DFT results

| Compound | Symmetry | Case | Method | Remark | Result | measured |
|---|---|---|---|---|---|---|
| Sn2SeS3 | P1 | - | LDA | - | hole effective mass (harmonic mean over directions) 0.411 m_e; SnS$_{2}$–SnSe$_{2}$ mixing energy (I$\bar{4}$2d endmembers as reference) 2.466 meV per atom | - |
| Ge$_{2}$SnSiO$_{8}$ | P1, no. 1 | - | RPBE+D3 | - | hole effective mass (harmonic mean over directions) 3.822 m_e | - |
| InGaSSe | P3m1, no. 156 | free-standing 2D crystal, 2-layer slab | LDA | - | hole effective mass (harmonic mean over directions) 1.893 m_e | - |
| NaLiAg$_{2}$Cl$_{4}$ | Pmm2, no. 25 | - | r2SCAN | - | hole effective mass (harmonic mean over directions) 1.226 m_e | - |
| OsRuP$_{4}$ | P2$_{1}$/c, no. 14 | - | PBE | - | hole effective mass (harmonic mean over directions) 0.410 m_e; VRH shear modulus G 147.4 GPa; VRH Young's modulus 354.4 GPa; maximum phonon frequency at Γ (simulation cell) 514.7 cm^-1; Poisson's ratio ν$_{H}$ in the Hill approximation 0.202; isotropic aggregate V$_{P}$ 7.179 km/s | - |
| Cu$_{3}$VSeS$_{3}$ | R3m, no. 160 | - | PBEsol | - | hole effective mass (harmonic mean over directions) 0.693 m_e | - |
| In4TeSeS2 | Pm, #6 | sheet, 1-layer | rev-vdW-DF2 | - | hole effective mass (harmonic mean over directions) 0.268 m_e | - |
| ZnScGaO$_{4}$ | Imma, no. 74 | - | PBE | - | hole effective mass (harmonic mean over directions) 1.337 m_e; VRH shear modulus G 70.53 GPa; VRH Young's modulus 183.6 GPa; maximum phonon frequency at Γ (simulation cell) 633.5 cm^-1; ZnGa$_{2}$O$_{4}$–ZnSc$_{2}$O$_{4}$ mixing energy (Fd$\bar{3}$m endmembers as reference) 31.11 meV per atom; Poisson's ratio ν$_{H}$ in the Hill approximation 0.302 | - |
| HfSSe | P3m1, no. 156 | free-standing 2D crystal, 1L | r2SCAN | - | hole effective mass (harmonic mean over directions) 0.223 m_e | - |
| CsKF$_{2}$ | P4/mmm, no. 123 | - | WC | doubtful | hole effective mass (harmonic mean over directions) 1.565 m_e | - |
| zincblende CdTe | - | - | r²SCAN+D3(BJ) | - | hole effective mass (harmonic mean over directions) 0.208 m_e; VRH shear modulus G 13.93 GPa; VRH Young's modulus 37.66 GPa; elastic stiffness constant C$_{11}$ 53.22 GPa; elastic stiffness constant C$_{12}$ 36.82 GPa; elastic stiffness constant C$_{44}$ 19.88 GPa | hole mass = 0.66 m_e (zincblende, 77 K), shear modulus = 14.2 GPa, Young's modulus = 38.4 GPa, C11 = 53.51 GPa (zincblende, 298 K), C12 = 36.5 GPa (cubic, single crystal, 300 K, ultrasonic or resonance frequency), C44 = 19.94 GPa (zincblende, 298 K) |
| Sb4S3Te3 | C2/m | sheet, 2 layers | PBE+D3(BJ) | doubtful | hole effective mass (harmonic mean over directions) 0.274 m_e | - |